Simulation summary

compound & symmetry & case & functional & remark & result \\
\hline
AgBa4Sb3O12 & Im-3m & electron transport & HSE06 + SOC & - & Seebeck coefficient (1e+18 cm⁻³ doping, 600 K) -416 μV K⁻¹; Seebeck coefficient (1e+19 cm⁻³ doping, 600 K) -224 μV K⁻¹; Seebeck coefficient (1e+20 cm⁻³ doping, 600 K) -75 μV K⁻¹ \\
C16H16CdN6O8 & P-1 & electron transport & HSE06 + SOC & The electrons are so heavy that they may hop rather than move in bands, which the calculation assumes & Seebeck coefficient (1e+18 cm⁻³ doping, 600 K) -749 μV K⁻¹; Seebeck coefficient (1e+19 cm⁻³ doping, 600 K) -550 μV K⁻¹; Seebeck coefficient (1e+20 cm⁻³ doping, 600 K) -351 μV K⁻¹; Seebeck coefficient (1e+21 cm⁻³ doping, 600 K) -141 μV K⁻¹ \\
Ba5Nb2O9(O2) & C2/c & holes & HSE06 + SOC & - & Seebeck coefficient (1e+18 cm⁻³ doping, 600 K) 705 μV K⁻¹; Seebeck coefficient (1e+19 cm⁻³ doping, 600 K) 507 μV K⁻¹; Seebeck coefficient (1e+20 cm⁻³ doping, 600 K) 308 μV K⁻¹; Seebeck coefficient (1e+21 cm⁻³ doping, 600 K) 105 μV K⁻¹ \\
BaGaBO3F2 & P63/m & free holes & HSE06 + SOC & - & Seebeck coefficient (1e+18 cm⁻³ doping, 600 K) 819 μV K⁻¹; Seebeck coefficient (1e+19 cm⁻³ doping, 600 K) 621 μV K⁻¹; Seebeck coefficient (1e+20 cm⁻³ doping, 600 K) 422 μV K⁻¹; Seebeck coefficient (1e+21 cm⁻³ doping, 600 K) 223 μV K⁻¹ \\
silver niobium oxide (AgNbO3) & Cmcm & electron transport & r2SCAN + SOC & - & Seebeck coefficient (1e+18 cm⁻³ doping, 600 K) -640 μV K⁻¹; Seebeck coefficient (1e+19 cm⁻³ doping, 600 K) -443 μV K⁻¹; Seebeck coefficient (1e+20 cm⁻³ doping, 600 K) -260 μV K⁻¹; Seebeck coefficient (1e+21 cm⁻³ doping, 600 K) -110 μV K⁻¹ \\
thallium metaphosphate (TlPO3) & P21/c & free holes & r2SCAN + SOC & - & Seebeck coefficient (1e+18 cm⁻³ doping, 600 K) 804 μV K⁻¹; Seebeck coefficient (1e+19 cm⁻³ doping, 600 K) 605 μV K⁻¹; Seebeck coefficient (1e+20 cm⁻³ doping, 600 K) 407 μV K⁻¹; Seebeck coefficient (1e+21 cm⁻³ doping, 600 K) 214 μV K⁻¹ \\
Ga2Se3 & I41md & holes & HSE06 + SOC & - & Seebeck coefficient (1e+18 cm⁻³ doping, 600 K) 584 μV K⁻¹; Seebeck coefficient (1e+19 cm⁻³ doping, 600 K) 389 μV K⁻¹; Seebeck coefficient (1e+20 cm⁻³ doping, 600 K) 217 μV K⁻¹; Seebeck coefficient (1e+21 cm⁻³ doping, 600 K) 95 μV K⁻¹ \\
Zn2SrSb2 & P-3m1 & free holes & r2SCAN + SOC & The undoped crystal's own electrons and holes change the coefficient by 10 μV/K or more up to 10²⁰ per cm³ at 300 K, up to 10²⁰ at 600 K and up to 10²⁰ at 900 K, and the second set's often at heavier doping and lower temperature too. Those values, of which some even have their sign reversed, hang on the overlap, and on giving electrons and holes the same relaxation time. r2SCAN can close a real gap. HSE06 gives these bands a gap of 0.13 eV & Seebeck coefficient (1e+18 cm⁻³ doping, 600 K) -39 μV K⁻¹; Seebeck coefficient (1e+19 cm⁻³ doping, 600 K) -30 μV K⁻¹; Seebeck coefficient (1e+20 cm⁻³ doping, 600 K) 57 μV K⁻¹; Seebeck coefficient (1e+21 cm⁻³ doping, 600 K) 36 μV K⁻¹ \\
B3 magnesium telluride & - & free holes & r2SCAN + SOC & - & Seebeck coefficient (1e+18 cm⁻³ doping, 600 K) 651 μV K⁻¹; Seebeck coefficient (1e+19 cm⁻³ doping, 600 K) 453 μV K⁻¹; Seebeck coefficient (1e+20 cm⁻³ doping, 600 K) 260 μV K⁻¹; Seebeck coefficient (1e+21 cm⁻³ doping, 600 K) 106 μV K⁻¹ \\
pyrochlore scandium disilicate & - & free holes & HSE06 + SOC & - & Seebeck coefficient (1e+18 cm⁻³ doping, 600 K) 822 μV K⁻¹; Seebeck coefficient (1e+19 cm⁻³ doping, 600 K) 624 μV K⁻¹; Seebeck coefficient (1e+20 cm⁻³ doping, 600 K) 426 μV K⁻¹; Seebeck coefficient (1e+21 cm⁻³ doping, 600 K) 228 μV K⁻¹ \\
K2PbP4O12 & I-4 & electrons & HSE06 + SOC & - & Seebeck coefficient (1e+18 cm⁻³ doping, 600 K) -682 μV K⁻¹; Seebeck coefficient (1e+19 cm⁻³ doping, 600 K) -484 μV K⁻¹; Seebeck coefficient (1e+20 cm⁻³ doping, 600 K) -287 μV K⁻¹; Seebeck coefficient (1e+21 cm⁻³ doping, 600 K) -103 μV K⁻¹ \\
sodium niobium oxide (NaNbO3) & R3c & electron transport & r2SCAN + SOC & - & Seebeck coefficient (1e+18 cm⁻³ doping, 600 K) -746 μV K⁻¹; Seebeck coefficient (1e+19 cm⁻³ doping, 600 K) -548 μV K⁻¹; Seebeck coefficient (1e+20 cm⁻³ doping, 600 K) -354 μV K⁻¹; Seebeck coefficient (1e+21 cm⁻³ doping, 600 K) -180 μV K⁻¹ \\
inverse spinel magnesium gallate & Imma & electron transport & HSE06 + SOC & - & Seebeck coefficient (1e+18 cm⁻³ doping, 600 K) -425 μV K⁻¹; Seebeck coefficient (1e+19 cm⁻³ doping, 600 K) -233 μV K⁻¹; Seebeck coefficient (1e+20 cm⁻³ doping, 600 K) -81 μV K⁻¹ \\
BaSr2P2O8 & R-3m & electron transport & HSE06 + SOC & - & Seebeck coefficient (1e+18 cm⁻³ doping, 600 K) -567 μV K⁻¹; Seebeck coefficient (1e+19 cm⁻³ doping, 600 K) -375 μV K⁻¹; Seebeck coefficient (1e+20 cm⁻³ doping, 600 K) -219 μV K⁻¹; Seebeck coefficient (1e+21 cm⁻³ doping, 600 K) -98 μV K⁻¹ \\
BeAg2GeSe4 & I-4 & free holes & HSE06 + SOC & - & Seebeck coefficient (1e+18 cm⁻³ doping, 600 K) 626 μV K⁻¹; Seebeck coefficient (1e+19 cm⁻³ doping, 600 K) 431 μV K⁻¹; Seebeck coefficient (1e+20 cm⁻³ doping, 600 K) 256 μV K⁻¹; Seebeck coefficient (1e+21 cm⁻³ doping, 600 K) 131 μV K⁻¹ \\
yttrium scandate (YScO3) & P63cm & electron transport & r2SCAN + SOC & - & Seebeck coefficient (1e+18 cm⁻³ doping, 600 K) -699 μV K⁻¹; Seebeck coefficient (1e+19 cm⁻³ doping, 600 K) -501 μV K⁻¹; Seebeck coefficient (1e+20 cm⁻³ doping, 600 K) -303 μV K⁻¹; Seebeck coefficient (1e+21 cm⁻³ doping, 600 K) -111 μV K⁻¹ \\